DFT results

compound & space group & case & functional & remark & result \\
\hline
HfTi2VO8 & No. 47 & +2% axial strain in the [001] direction & DFT (PBE) & doubtful: the average over energy may be far from the value at the Fermi level itself, and can even change the other way & mean density of states in a window of roughly ±0.4 eV centred on EF 0.252 states/eV per atom \\
NbW3Se8 & No. 44 & -3% axial strain in the [001] direction & GFN1-xTB (tight binding) & - & mean density of states in a window of roughly ±0.4 eV centred on EF 0.318 states/eV per atom; E_strained − E_unstrained 8.400 meV atom⁻¹; uniaxial stress σ (positive in tension) -4.784 GPa \\
IrMn & No. 123 & - & DFT-LDA & - & mean density of states in a window of roughly ±0.4 eV centred on EF 1.019 states/eV per atom; largest on-site spin moment 1.414 μB \\
Ni9Ga3C & No. 123 & -1.5% biaxial strain parallel to (001) & DFT (PBE) & doubtful: the average over energy may be far from the value at the Fermi level itself, and can even change the other way & mean density of states in a window of roughly ±0.4 eV centred on EF 0.698 states/eV per atom \\
TiVO4 & No. 113 & -2% axial strain in the [001] direction & r2SCAN meta-GGA & - & mean density of states in a window of roughly ±0.4 eV centred on EF 0.343 states/eV per atom; spin polarisation in the vicinity of the Fermi level 99.12 %; largest on-site spin moment 0.786 μB \\
α-Ta5Si3 & I4/mcm & +1.6% biaxial strain in the (001) plane & DFT (PBEsol) & - & mean density of states in a window of roughly ±0.4 eV centred on EF 0.373 states/eV per atom; E_strained − E_unstrained 10.56 meV atom⁻¹; average in-plane normal stress (+ tensile, − compressive) 6.656 GPa \\
VW4Si10 & No. 139 & at a pressure of 4 GPa & DFT (PBE) & - & mean density of states in a window of roughly ±0.4 eV centred on EF 0.208 states/eV per atom \\
Au2Nb3S6Te & No. 38 & lattice fixed to that of Ag2Nb3S6Te & DFT (PBEsol) & - & mean density of states in a window of roughly ±0.4 eV centred on EF 0.387 states/eV per atom \\
Pb2Si4C3Ge3 & No. 156 & - & DFT (PBEsol) & - & mean density of states in a window of roughly ±0.4 eV centred on EF 0.134 states/eV per atom \\
ZnNi2O4 & No. 63 & - & DFT (PBEsol) & not the ground state; doubtful & mean density of states in a window of roughly ±0.4 eV centred on EF 0.578 states/eV per atom; total-energy difference E − E_I41/a 101.5 meV atom⁻¹ \\
Hf3TiNb2N6 & No. 12 & +3% strain along [001], no Poisson relaxation & DFT (PBEsol) & - & mean density of states in a window of roughly ±0.4 eV centred on EF 0.369 states/eV per atom \\
In3Cu5O4 & Cm & at 1.5 GPa & DFT (PBEsol) & doubtful & mean density of states in a window of roughly ±0.4 eV centred on EF 0.196 states/eV per atom \\